Calculated properties

α-cristobalite SiO2(101) with 4.9 single silanols per nm², W atom (in Cl2H2O2W; bonded to 2 O and 2 Cl, and to 2 O of the surface) of the adsorbed product of the step O-WCl3(OH)* + H2O → O-WCl2(OH)2* + HCl (earlier: WCl5 binds at O-H and loses Cl as HCl, then H2O replaces the grafted group's Cl with OH, releasing HCl), coverage 0.61 per nm² / HSE06 ΔSCF on r2SCAN+rVV10 geometries (remark: not checked against measurements; the product may have lower forms; about the mean of a spin-split line; less sure for a transition metal in a compound) / tungsten 4f7/2 core-electron binding energy shift (ΔCEBE) from W bonded to 6 F in gaseous WF₆: -5.04 eV
reaction Ir(C2H4)2(acac)* → Ir(C2H4)(acac)* + C2H4* on Ir(100), acac: acetylacetonate / RPBE//rev-vdW-DF2 (remark: this method puts whole depositions too far uphill) / reaction energy with each species adsorbed separately: -1.39 eV
gaseous SnMe2(OH)2, name: dihydroxodimethyltin / G0W0@ωB97X-D3(BJ)//ωB97X-D3(BJ) / binding energy of occupied level 1, counted from the highest, with levels of like energy grouped: 10.6 eV
parallel-oriented bilayer of CdCl₂ undergoing interlayer sliding from AbC AbC to AbC BcA order, stacking listed bottom to top, anions in uppercase / r2SCAN+rVV10 (remark: not checked against measurements) / interlayer binding energy (in AbC BcA stacking): 11.78 meV/Å² / sliding barrier relative to AbC BcA stacking: 15.17 meV per unit cell / sliding barrier per area (out of AbC BcA stacking): 1.205 meV/Å² / interlayer slip barrier from AbC AbC stacking: 12.16 meV per unit cell / peak interlayer shear stress (out of AbC BcA stacking): 269 MPa
reactant complex of the gas-phase reaction MoO2Br2 + Si(OH)3(Si(OH)3) → MoO2(Si(OH)3)Br + SiBr(OH)3, singlet; second reactant: a molecular model of an oxygen vacancy, which is an Si-Si bond; surface modeled: silica / PW6B95-D3(BJ)//ωB97X-D3(BJ) (remark: not checked against measurements) / enthalpy relative to the separated reactants at 298 K: -74.5 kJ/mol
aqueous conversion of [La(C2O4)2(H2O)4]⁻ (dodecahedral, singlet, ligand bound by 4 carboxyl O) to [La(C2O4)2(H2O)5]⁻ (square antiprismatic, singlet, ligand bound by 3 carboxyl O), balanced by liquid water; ligand, in any protonation state: oxalate / PBE0-D3(BJ)/SMD//B3LYP-D4 with no outer waters (remark: not checked against measurements) / Gibbs energy change under standard-state conditions at 25 °C: 15.4 kJ/mol
Sb_Ni substitutional defect in amorphous Ni₅₀Ta₅₀, averaged over sites / r2SCAN (remark: a learned potential made the glass) / Bader charge of Sb: -0.58 e / volume enclosed by the zero-flux surfaces around Sb: 19.6 Å^3 / magnetic moment of Sb: 0 μB / distance from Sb to its nearest neighbor: 2.41 Å
shorted metal-ferroelectric-metal structure of Pca2_1 Hf₀.₅Zr₀.₅O₂(001) with Mo(110) as top and bottom electrodes, 8 cation planes thick, ordered alloy, bcc Mo strained to fit the film, abrupt single-domain model, polarization counted from cubic fluorite, with 1/2 O removed and 1/2 F added for each outermost cation at its top interface / PBEsol on r2SCAN+rVV10 geometries (remark: not checked against measurements; such voltages were far off in lab checks, mostly with the wrong sign) / built-in potential at zero displacement field (top minus bottom electron barrier): 0.01 V
Cu3Al (Pmmn), free-standing 0.45 nm thick (001) film, with the a axis shorter than b, 4 atomic layers, both faces Al/Cu-terminated and cut 0.77 Å above the next Cu layer, 300 K, current along [100] / r2SCAN (remark: not checked against measurements) / G_ball/W (ΔEF = -0.2 eV): 6.30 G₀/nm / G_ball/W (ΔEF = -0.1 eV): 6.72 G₀/nm / G_ball/W (ΔEF = +0.1 eV): 7.03 G₀/nm / G_ball/W (ΔEF = +0.2 eV): 7.02 G₀/nm
SiO2 on the polar faces of 4H-SiC (model 4), C atom (bonded to 3 Si at 1.88 to 1.90 Å and 1 P at 1.89 Å; bonded to the added P; 1.3 Å into the 4H-SiC from the interface at the Si face (0001) of 4H-SiC) at a C dangling bond (backed by three C, a C on a Si site of the top layer) with P in place of the C (charge 0; 0.6 Å into the 4H-SiC from the interface at the Si face (0001) of 4H-SiC) in a stack / PBEsol ΔSCF on HSE06 geometries (remark: atoms' shifts narrowly missed their lab check; one small model of the interface) / ΔEB(C 1s) relative to the mean EB inside the 4H-SiC without the defect: 0.32 eV / initial-state term of the C 1s XPS chemical shift, measured from the mean peak position within the 4H-SiC of the defect-free model: 0.28 eV / core-hole relaxation contribution to the C 1s chemical shift vs. the defect-free 4H-SiC interior average: 0.04 eV
2H-AlN, technetium on the aluminum site, spin-polarized, total moment 0 μB at charge state 0 and 1 μB at charge state -1, not the lowest-energy structure but a metastable one at charge state -1 / HISS (remark: from an extrapolated curve; such barriers missed their lab check, and real ones can be far lower) / ΔEb for electron capture, q = 0 (classical, from potential energy curves along the configuration coordinate): 0.38 eV
ferroelectric orthorhombic HfO₂, manganese interstitial defect / r2SCAN / Q_Bader(Mn), q = +4: 1.90 e / Q_Bader(Mn), q = +3: 1.60 e / Q_Bader(Mn), q = +2: 1.28 e / Q_Bader(Mn), q = -1: 0.40 e / Q_Bader(Mn), q = -2: 0.19 e / Q_Bader(Mn), q = -3: -0.09 e
non-crystalline In-Ga oxide of metal composition In:Ga = 3:1, O atom (neighbours Ga at 1.92 Å (which has 4 O), Ga at 2.00 Å (5 O), In at 2.32 Å (6 O), In at 2.34 Å (6 O); 2.5 Å from the defect) at an O vacancy (charge +2; the missing O was bonded to 3 In and 1 Ga; nearest metals In at 2.0 Å, In at 2.0 Å, Ga at 2.2 Å, In at 2.6 Å and Ga at 3.7 Å) / LAK ΔSCF on r2SCAN geometries (remark: not checked against measurements; a learned potential made the glass; without the cell's charged background, about 0.2 eV higher per unit of positive charge) / O 1s core-level binding energy shift relative to the O average in the defect-free film: 0.56 eV
an extra Ag atom in amorphous SiOₓ with x = 1.5, Fermi level at mid-gap / r2SCAN (remark: not checked against measurements; the glass is a bond-switching model; charge or spin leaves the guest in some cells) / preferred charge state: 0.00 e
Ta2C (P-3m1), Mg migration by the vacancy mechanism, on Ta's site, paired with a vacancy of Ta / r2SCAN / m_Mg, lowest-energy state: 0 μB / relaxation volume in the lowest-energy state: -1.0 Å^3 / minimum Mg-C distance in the ground state: 2.28 Å
bare Al(100) following bromine adsorption, 3.1 × 10¹⁴ cm⁻² Br added, removal of one surface atom as AlBr3(g), 1.27 nm² supercell / rev-vdW-DF2//r2SCAN+rVV10 (remark: not checked against measurements; a rebuilt layer, which a real surface needn't reach; an upper bound) / lowest-energy removal cost among the sites examined, any ligands taken off the surface: 1.59 eV
cubic InP (F4̄3m), niobium on the indium site, overall spin moment 0 μB when the defect charge is +2, 1 μB when it is +1 / HISS (remark: such barriers missed their lab check, and real ones can be far lower) / non-radiative electron-capture barrier by Marcus theory, starting from charge state +2: 2.11 eV / classical thermal barrier for hole capture from the 1D configuration-coordinate model, starting charge state +1: 0.00 eV / activation barrier for capture of a hole at charge +1, Marcus model: 0.00 eV
a free-standing (101) film of 8 cation layers cut from polar orthorhombic (Pca21) Hf0.5Zr0.5O2, polar axis c, Hf and Zr in alternate planes, 1×2 cell, with 1 × (O²⁻ added on the positive face and O²⁻ taken off on the negative face) per 74 Å² cell / r2SCAN+rVV10 (remark: not checked against measurements) / cation layer 7–8 spacing change vs. bulk (layer 1 at the positive polar face): -8.4 %
N on O's site near the interface of amorphous Al2O3 on amorphous InGaZnO4, 0.4 Å into the amorphous Al2O3 from interface 2, at a site bonded to 2 Al + 2 In / HISS (remark: one site in one model; includes a wider rearrangement of the stack; the same calculation in HSE06 missed its lab check) / Hubbard U of the defect level, U_eff, with q = +1 as the middle charge state: -0.36 eV / Hubbard U of the defect level, U_eff, with q = 0 as the middle charge state: -0.21 eV
the transition state of the gas-phase ligand exchange ZrCl4 + GeH4 → ZrHCl3 + GeH3Cl, singlet path / ωB97X-D3(BJ) / length of the breaking Zr–Cl bond: 2.58 Å / Mayer bond order (MBO) of the Zr–Cl bond being broken: 0.54 / length of the breaking Ge–H bond: 1.86 Å / Mayer bond order (MBO) of the Ge–H bond being broken: 0.35 / incipient Zr–H bond distance: 1.91 Å / Mayer bond index for the forming Zr-H bond: 0.55
hydroxylated monoclinic ZrO₂ (1̄11) facet with 4.5 μ-OH groups per nm², N atom (in C16H41HfN4; bonded to 2 C and Hf; N-C 1.45 to 1.46 Å, N-Hf 2.06 Å; one of 2 alike) of reacted Hf(NEt2)4 (turned into C16H41HfN4 (with H from the slab, on O)), adsorbed at an areal density of 0.56/nm² / r2SCAN+rVV10 (remark: other products may be lower) / height h above the top non-H atom of the adsorbate-free slab: 2.8 Å
the reaction CH3OH* → CH2OH* + H* on Ru(0001) precovered with 1.3 hfac per nm², 1.59 nm² cell, hfac: hexafluoroacetylacetonate / harmonic transition-state theory on rev-vdW-DF2 (remark: this method missed its lab check on clean surfaces' barriers) / log10 kf(200 °C) in s⁻¹: 5.6 / log10 kf(300 °C) in s⁻¹: 6.7 / log10 kf(400 °C) in s⁻¹: 7.5 / log10 of the reverse rate coefficient in s⁻¹ per surface site at 300 °C, for unit coverages of the reacting species: 4.6
amorphous mixed oxide of indium, gallium and zinc in the atomic proportions 10:1:1, In atom (neighbours O at 2.10, 2.17, 2.24 and 2.35 Å; nearest metal In at 3.16 Å; 2.08 Å from the defect) with the most spin in its sphere at an O vacancy holding one H (charge 0; as H on metal; the missing O was bonded to 2 In and 1 Ga; nearest metals In at 2.1 Å, Ga at 2.2 Å, In at 2.4 Å, Zn at 3.8 Å and In at 3.9 Å) / r2SCAN (remark: not checked against measurements; a learned potential made the glass; it may ionize in a larger cell; this method's Ga and In couplings were 30 to 70% too small in two measured radicals; the isotropic part lacks core polarization; this form is never the stable one in HSE06) / isotropic hyperfine parameter a for In-115: 5055 MHz / smallest-magnitude eigenvalue of the In-115 hyperfine matrix: 4973 MHz / middle eigenvalue of the In-115 hyperfine matrix (ordered by magnitude): 4975 MHz / largest-magnitude principal value of the ¹¹⁵In hyperfine tensor: 5217 MHz
OH⁻ attack on Si(SiH₃)₃–Cl (molecular model of silicon after a halogen etch) in water with rupture of the Si–Cl bond, explicit solvation by 3 extra waters, 1 molar etchant, direct channel, not via an adduct / r2SCAN-D4/SMD//B3LYP-D4 (remark: this method missed its lab check) / ΔG‡(25 °C, largest rise from reactants or any earlier minimum): 31.8 kJ/mol / log10(k_Eyring/s⁻¹) per bond at 25 °C with 1 mol/L etchant: 7.2
ScAl (Pm3̄m), freestanding NW (wire axis ∥ [111], D = 1 nm), 24 atoms/cell, cell formula Al₁₂Sc₁₂ / RPBE on rescaled r2SCAN geometries (remark: partly reconstructed from the ideal cut) / N(EF): 0.726 states/(eV atom)
F_O in amorphous Ga-Zn oxide (Ga:Zn = 1:5), O site, original bond lengths 1.84 Å (Ga) and 1.96, 2.06, 2.15 Å (Zn) / DD-PBE0 (remark: a learned potential made the glass; not checked against measurements; one site in one model) / Fermi level, counted upwards from the conduction band minimum, at which the ion takes two electrons and parts into a neutral O vacancy and a distant ion (charge +1): -0.45 eV
Mo₅Si₃-on-Mo₅Si₃(110) thermal ALD (Si-terminated starting surface, MoO₂Cl₂ pulse, then SiCl₄ pulse, then H₂ pulse), doses: 10 Pa for 2 s then 100 Pa for 10 s then 100 Pa for 10 s, with 5 s purges / a mean-field microkinetic model on rev-vdW-DF2 (worse than guessing on published processes) (remark: this model missed its lab check; saturation is unsure, as dense layers rebuild the surface; no growth of Mo5Si3, with solid SiO2 favoured; that may be false, as this functional puts deposition too far uphill) / net growth per cycle (GPC) of Mo at 100 °C: 0.00 atoms/nm² / net growth per cycle (GPC) of Si at 100 °C: 0.00 atoms/nm² / net growth per cycle (GPC) of Mo at 200 °C: 0.00 atoms/nm² / net growth per cycle (GPC) of Si at 200 °C: 0.00 atoms/nm² / net growth per cycle (GPC) of Mo at 300 °C: 0.00 atoms/nm² / net growth per cycle (GPC) of Si at 300 °C: 0.00 atoms/nm²
TiN(111)/o-Hf₀.₅Zr₀.₅O₂/TiN(111) capacitor with 5.6 excess O atoms/nm², Ti atom (bonded to 3 N at 2.00 to 2.09 Å, 1 F at 2.12 Å and 1 O at 2.19 Å; bonded to the added F; in the electrode's outer plane that the polarization points away from) at interstitial F (2.1 Å into the orthorhombic Hf0.5Zr0.5O2 from the electrode's outer plane that the polarization points away from) in a stack / LAK ΔSCF on r2SCAN geometries (remark: atoms' shifts narrowly missed their lab check; one small model of the interface; the oxide has a head-to-head domain wall) / ΔBE (Ti 2p, same atom, with defect minus without): -0.11 eV
Si(111) surface with each outermost Si atom capped by one H atom, O atom (in C2H2F3O2; bonded to H and C) of reacted CF3COOH (turned into C2H2F3O2 (with H from the slab, on Si)), adsorbed at an areal density of 0.87/nm² / r2SCAN ΔSCF on r2SCAN+rVV10 geometries (remark: other products may be lower) / EB(O 1s) (adsorbate-free surface E_vac = 0, calibrated to one experimental line): 538.24 eV
4H-SiC(112̄0) with all other surface sites terminated by H, reaction CH3Cl(g) → CH3* + Cl* (dissociative adsorption; CH3 goes to the C atom and Cl to the Si atom) at two bonded surface atoms (bare Si and bare C), cell area 1.07 nm² / r2SCAN+rVV10 / change in outward dipole moment per cell from the initial surface to the transition state: 0.35 e Å / Δμ (outward, per cell), adsorbed products minus pre-step surface: -0.05 e Å
the gas-phase ligand exchange MoO2(acac)2 + SiH3N(CH3)2 → MoO2(N(CH3)2)(acac) + SiH3OC(CH3)(CHC(CH3)(O)), acac: acetylacetonate / r2SCAN-D4//ωB97X-D3(BJ) (remark: not checked against measurements) / TS enthalpy at 298 K relative to separated reactants (singlet pathway, step 1 of 2): 69.3 kJ/mol
O-deficient site (V_O) with added N close to the a-SiO₂/a-InGaZnO₄ interface, distance from interface 2 into the amorphous InGaZnO₄: 3.1 Å / HISS (remark: one site in one model; shallow levels aren't counted; the passivant doesn't stay bonded at the defect; includes a wider rearrangement of the stack; a more oxidized form may be more stable; its depth differs with its charge) / stable charge state q at EF = EV (amorphous InGaZnO₄): 5 e / most stable charge state when EF lies at the CBM of a-InGaZnO₄: -1 e